Computed values

| crystal | system | theory | remark | Mg 2p3/2 binding energy shift relative to the substrate peak [eV] |
|---|---|---|---|---|
| pristine MgO(100) | surface Mg atom (bonded to 5 O, and to F of the adsorbate; level with the adsorbate-free surface's top heavy atom) beside reacted F2 (split into 2 × F (on Mg)), adsorbed at an areal density of 0.71/nm² | PBEsol ΔSCF on r2SCAN+rVV10 geometries | its lab check passed, but had no case like this; other products may be lower | 1.06 |